First-principles data

formula & space group & case & method & remark & result & measured \\
\hline
matlockite-type GdOCl(1 0 0) slab & - & film 7.8 angstroms in thickness & HSE06 & - & largest spin moment on one atom 6.849 μB & - \\
monoclinic MnNi$_2$S$_6$ & C2/m & 2D sheet, 1-layer-thick film & r²SCAN+rVV10 & - & largest spin moment on one atom 3.033 μB & - \\
rhombohedral Mn$_4$CrSe$_8$ & R$\bar{3}$m & - & HSE06 & - & largest spin moment on one atom 4.463 μB & - \\
monoclinic VB$_2$F$_8$ & C2/m & - & r²SCAN+D3(BJ) & - & largest spin moment on one atom 2.453 μB & - \\
cubic LiAc$_2$FeO$_6$ & Fm$\bar{3}$m & - & PBEsol & not the ground state & largest spin moment on one atom 2.227 μB & - \\
orthorhombic Ta$_2$O$_5$ & Cmmm & iridium at the tantalum position (IrTa), substituted fraction x = 1/8 & r²SCAN+D3(BJ) & doubtful: differences from other cells or methods may come from unequal k-meshes, smearings or other settings & largest spin moment on one atom 0.823 μB & - \\
wurtzite-derived MnGeN$_2$ & - & - & r²SCAN & - & largest spin moment on one atom 4.047 μB & ordered moment 3.5 μB (for Mn, 298 K) \\
orthorhombic TiVO$_4$(0 0 1) slab & Pmma & film 9.4 angstroms in thickness & HISS & - & largest spin moment on one atom 0.866 μB & - \\
orthorhombic CuGeO$_3$ & Pmma & - & PBEsol+SOC & not the ground state; doubtful: the moment doesn't fit the electron count, so bands are partly filled on this k-mesh & largest spin moment on one atom 0.613 μB; largest orbital moment on one atom, in size 0.038 μB & - \\
hexagonal Sr$_2$CoCuP$_2$(11$\bar{2}$0) slab & P$\bar{6}$m2 & film 3.9 angstroms in thickness & HSE06 & - & largest spin moment on one atom 1.828 μB & - \\
rhombohedral RbCeSe$_2$ & R$\bar{3}$m & - & r²SCAN & - & largest spin moment on one atom 1.001 μB & - \\
monoclinic CsCr$_5$Se$_8$ & C2/m & - & PBEsol & doubtful: it relaxed to a cell whose proportions differ from the given one's by over 8% & largest spin moment on one atom 2.959 μB & - \\